First-principles data

Crystal, Symmetry, Functional, Formation enthalpy [eV atom⁻¹]
Zn2Al, Cmmm, HSE06 hybrid DFT, 0.04
NdCsS2, R-3m, SevenNet-l3i5 (machine-learned potential), -1.83